Pd2 Ta1 (space group I4/mmm), (001) surface plane, 12.5 Å thick film; hybrid DFT (HSE06); work function: 5.3 eV